Calculations on CaAuAs in P6$_{3}$/mmc with r²SCAN yield a mass per unit volume of 7.72 g/cm³, an energy relative to the most stable decomposition products of -124 meV atom⁻¹, a cohesive energy of 3.78 eV atom⁻¹ and an electronic DOS g(E$_{F}$) of 0.03 per eV per atom.